Computed values

crystal & system & method & remark & result \\
\hline
Ir(CH$_{2}$CHCH$_{2}$)(CO)$_{2}$/Ir(111) adsorption system & - & RPBE//rev-vdW-DF2 & the same calculation in rev-vdW-DF2 missed its lab check & formation energy (against Ir(s), CH4(g), H2O(g) and H2(g)) 6.15 eV \\
Rh(C2H4)2Cp adsorbed on Rh(111) precovered with 5.1 O per nm² & supercell area of 1.57 nm² & RPBE//rev-vdW-DF2 & the same calculation in rev-vdW-DF2 missed its lab check on clean surfaces & formation energy (against Rh(C2H4)2Cp(g)) -0.02 eV; change in adsorption energy from the clean surface (positive if weaker) -0.29 eV \\
a-InGaZnO$_{4}$ with interstitial F & site where it relaxes to a fluoride ion in the -1 charge state, F coordinated to Ga (1.92 Å) and Zn (2.12 Å), Fermi level at the CBM, relative to ½F$_{2}$ & DFT-HSE06 & a learned potential made the glass; not checked against measurements; one site in one model & formation energy (charge -1) -3.14 eV \\
AlH(N(CH$_{3}$)$_{2}$)/RuAl(100) (Al-terminated) & - & rev-vdW-DF2 & this method missed its lab check & formation energy (against Al(s), CH4(g), NH3(g) and H2(g)) 0.36 eV \\
interstitial H near the orthorhombic Hf$_{0.5}$Zr$_{0.5}$O$_{2}$(100)/amorphous SiO$_{2}$ interface & 2.7 Å into the amorphous SiO2 from interface 2, bonded to 1 O at charge +1, bonded to 1 Si + 1 Zr at charge -1, Fermi level at the VBM of orthorhombic Hf0.5Zr0.5O2, against H2 molecules & DFT-HSE06 & one site in one model; its depth differs with its charge; not checked against measurements & formation energy (charge -1) 4.61 eV \\
nitrogen incorporated in place of oxygen in an amorphous oxide of In, Ga and Zn in the atomic ratio 1:1:2 & O site with Ga–O = 1.88 Å and Zn–O = 2.02, 2.07, 2.08 Å before defect formation, E$_{F}$ = E$_{CBM}$, chemical potentials from ½N$_{2}$ and ½O$_{2}$ & HSE06 (relaxed in HSE06) & a learned potential made the glass; not checked against measurements, and a related check on crystals missed; one site in one model; may include the glass's own relaxation & formation energy (charge +1) 6.25 eV; formation energy (charge 0) 4.64 eV \\
interstitial O near the a-HfO$_{2}$/a-InGaZnO$_{4}$ interface & on the a-InGaZnO$_{4}$ side, 1.4 Å from interface 1, bonds: 1 O at charge +2, 1 Ga and 3 Zn at charge -2, Fermi level at the valence band maximum of a-InGaZnO$_{4}$, chemical potential from O$_{2}$ molecules & HISS & one site in one model; includes a wider rearrangement of the stack; the defect moves or rebonds away from this site; not converged with the cell's size; not checked against measurements & formation energy (charge +2) -3.45 eV \\
CHC(CH)NCH on Si-terminated CoSi$_{2}$(111) & - & optB88-vdW//rev-vdW-DF2 & the same calculation in rev-vdW-DF2 missed its lab check & formation energy (against CH4(g), NH3(g) and H2(g)) 5.90 eV \\